First-principles data

compound	space group	system	theory	remark	common logarithm of the equilibrium pair formation constant at 100 °C (pairs over the product of unbound solutes, each normalised per host atom, at infinite dilution)	common logarithm of the equilibrium pair formation constant at 400 °C (pairs over the product of unbound solutes, each normalised per host atom, at infinite dilution)
Ru	P6_3/mmc, #194	Cl-F pair (Cl off-centre on a vacant Ru site and F off-centre on a vacant Ru site), 96-atom host supercell	PBEsol on rescaled r2SCAN geometries	not checked against measurements; may include binding to the vacancies beside the guests; the two sharing one site, which wasn't tried, may be lower; only an order of magnitude, with no vibrational entropy	19.0	10.7
Al	Fm-3m, #225	Ru-Ru pair (Ru on Al's site), 108-atom host supercell	PBEsol on rescaled r2SCAN geometries	not checked against measurements; the interaction reaches far, so further shells and periodic images may matter; may not be converged with the k-mesh; only an order of magnitude, with no vibrational entropy	2.4	1.9